First-principles data

| Formula | Space group | Case | Theory | Remark | Isotropic ⁹¹Zr HFCC [MHz] |
|---|---|---|---|---|---|
| monoclinic ZrO2 | No. 14 | Ta dopant on a Zr site, charge 0, spin 1/2, about C1 symmetry, nucleus: Zr with 7 O at 2.05 to 2.28 Å, 3.44 Å from the atom with the most spin | DD-PBE0 on HSE06 geometries | hardly checked against measurements for such a metal; the isotropic part is numerically unsure by about 3 MHz; the isotropic part lacks core polarization | -12.9 |
| ZrHfO4 | No. 7 | O vacancy neighboring a La dopant on a Hf site, polar orthorhombic phase, Hf and Zr in alternate (001) planes, charge -2, spin 1/2, on the O site with 2 Hf and 1 Zr at a mean 2.11 Å, about C1 symmetry, nucleus: Zr with 7 O at 2.00 to 2.29 Å, with the most spin | PBEsol on HSE06 geometries | hardly checked against measurements for such a metal; much of the isotropic part may be the PAW potential's error; the isotropic part is numerically unsure by about 3 MHz; the orbital term is left out, and may be large; the isotropic part lacks core polarization | 17.6 |